DFT results

1. Ti3C2Sb in P6_3/mmc, #194: r2SCAN meta-GGA avg. imaginary dielectric constant from band-to-band transitions (800–2500 nm) 36.9, average C_abs/V of a small sphere in water (λ = 700–1350 nm) 5.4 μm² per μm³, average C_abs/V of a small sphere in water (λ = 400–700 nm) 15.8 μm² per μm³